Computed values

Q: What does PW6B95-D3(BJ)//ωB97X-D3(BJ) give for the gas-phase ligand exchange Ti(CH3)Cl3 + SiH(CH3)3 → TiH(CH3)Cl2 + SiCl(CH3)3 (remark: not checked against measurements)?
A: The ΔrH(298 K) is 79.0 kJ/mol.

Task: estimate the r2SCAN-D4//ωB97X-D3(BJ) result for the gas-phase formation of ScH2Br and AlH2Br from ScHBr2 and AlH3 via ligand exchange (remark: not checked against measurements).
Answer: ΔrH(298 K) 70.5 kJ/mol

Q: What does PBE0-D3(BJ)//ωB97X-D3(BJ) give for Ga(C2H5)3 + HBr → Ga(C2H5)2Br + C2H6 (gas-phase protonolysis)?
A: The ΔrH(298 K) is -172.4 kJ/mol.

Task: estimate the CCSD(T)//PBE0-D3(BJ) result for the gas-phase reaction VI4 + H2O → VI3(OH) + HI (remark: not checked against measurements; the program warned about an electronic state).
Answer: ΔH_rxn at 298 K 16.1 kJ/mol